r²SCAN+rVV10 predicts that the ligand transfer F* + BCl3 → Cl* + BFCl2, which hands Cl to a top Ba atom (originally bonded to 7 F) on BaF2(111) (1.48 nm² cell) has a length of the Cl–Ba bond formed in the reaction, in the product geometry of 3.12 Å.